{"compound": "BaSnF6", "space_group": "Fm-3m", "method": "GGA-PBE", "mean atomic volume [Å³ per atom]": 24.3}
{"compound": "LiLuO₂", "space_group": "R-3m", "method": "HSE", "computed E_gap [eV]": 4.51}
{"compound": "Nb₃Co₆Ga₂Si", "space_group": "Immm", "method": "r²SCAN", "computed E_gap [eV]": 0.00}
{"compound": "LaNi₄Ga₂As₂", "space_group": "I4/mmm", "method": "r²SCAN", "formation enthalpy [eV/atom]": -0.63}
{"compound": "Al₃O₃(BO₃)", "space_group": "P-1", "method": "HSE", "computed direct gap Eg^dir [eV]": 7.09, "density [g cm⁻³]": 3.48, "formation energy ΔEcp relative to the most competing phases [meV/atom]": 100}
{"compound": "Na₃Cu₈Se₈", "space_group": "P4/mmm", "system": "temperature: 800", "method": "PET-MAD, by classical dynamics at 300 K", "linear thermal expansivity at room temperature by molecular dynamics using a universal machine-learned force field [10⁻⁶/K]": 28.9}
{"compound": "Co5F14", "space_group": "C2", "method": "r²SCAN", "mean atomic volume [Å³ per atom]": 13.8}
{"compound": "Re₂Ni₃Si", "space_group": "P6₃/mmc", "method": "r²SCAN", "B0 [GPa]": 315}
{"compound": "FePt₃O₆", "space_group": "Cmmm", "method": "r2SCAN+U", "density [g cm⁻³]": 10.85, "formation energy ΔEcp relative to the most competing phases [meV/atom]": 11}
{"compound": "CsGeBr₂Cl", "space_group": "Cm", "system": "start: r²SCAN", "method": "GW (G₀W₀@r2SCAN)", "computed E_gap [eV]": 2.47}
{"compound": "MnNi₂CuH", "space_group": "P4/mmm", "method": "r²SCAN", "density [g cm⁻³]": 8.10, "E_coh per atom [eV/atom]": 3.84, "total DOS at the Fermi energy [per eV per atom]": 0.193}
{"compound": "Hg3S2I2", "space_group": "I213", "method": "an optimally tuned hybrid (PBE-based)", "optimally tuned short-range exact-exchange fraction [%]": 37.6, "Wannier function spread (tuning orbital) [Å²]": 3.21}
{"compound": "RbNaIn₂Te₄", "space_group": "Pc", "method": "r²SCAN", "density [g cm⁻³]": 5.01, "E_coh per atom [eV/atom]": 2.77}
{"compound": "NbMoN", "space_group": "P4/nmm", "method": "r²SCAN", "formation enthalpy [eV/atom]": -0.90}
{"compound": "Ca2MnCo3Si4", "space_group": "C222", "method": "r²SCAN", "mean atomic volume [Å³ per atom]": 15.2}
{"compound": "CsCrNbCl₆", "space_group": "Cc", "method": "r2SCAN+U+rVV10", "mean atomic volume [Å³ per atom]": 30.6}
{"compound": "Hg₃TcO₆", "space_group": "P-1", "method": "r2SCAN+rVV10", "mean atomic volume [Å³ per atom]": 17.4}
{"compound": "Th2CH3", "space_group": "P-3m1", "method": "r²SCAN", "formation enthalpy [eV/atom]": -0.60}
{"compound": "SrCuF4", "space_group": "Cmc21", "method": "HSE", "computed direct gap Eg^dir [eV]": 4.70}
{"compound": "BeCO₃", "space_group": "Pna2₁", "method": "GGA-PBE", "mean atomic volume [Å³ per atom]": 11.0}
{"compound": "PbSb2O6-type CaSb₂O₆", "method": "AFQMC on cohesion (against r2SCAN)", "AFQMC correction to E_coh [eV/atom]": -0.06}
{"compound": "BaMnSbF", "space_group": "R-3m", "method": "GGA-PBE", "net spin moment [μ_B/atom]": 0.00}
{"compound": "BaMg₂P₂", "space_group": "Pnma", "method": "HSE", "computed E_gap [eV]": 1.88}
{"compound": "Na₂AuAs", "space_group": "Cmcm", "method": "r²SCAN", "density [g cm⁻³]": 5.88, "formation energy ΔEcp relative to the most competing phases [meV/atom]": -76, "E_coh per atom [eV/atom]": 2.70}
{"compound": "Li₃SmMg₄", "space_group": "I-42d", "method": "r²SCAN", "remark": "4f levels left out", "computed E_gap [eV]": 0.00}
{"compound": "CeMgSi₂Te₆", "space_group": "R3", "method": "r²SCAN", "mean atomic volume [Å³ per atom]": 33.7}
{"compound": "Cu2InAlS4", "space_group": "I-4", "method": "HSE", "computed E_gap [eV]": 2.07}
{"compound": "ThMnAl", "space_group": "P4/nmm", "method": "r²SCAN", "net spin moment [μ_B/atom]": 0.00}
{"compound": "Ca2Pd5Zn12", "space_group": "Cm", "method": "r²SCAN", "net spin moment [μ_B/atom]": 0.00}
{"compound": "CrCu₂", "space_group": "Fd-3m", "method": "GGA-PBE", "mean atomic volume [Å³ per atom]": 13.3}
{"compound": "Y₂PdSb₂", "space_group": "P6₃mc", "method": "r2SCAN+rVV10", "net spin moment [μ_B/atom]": 0.00}
{"compound": "As₂O₃", "space_group": "R3m", "method": "HSE", "computed direct gap Eg^dir [eV]": 4.45, "experiment": "As2O3 (monoclinic, P21/c): band gap = 4.0 eV"}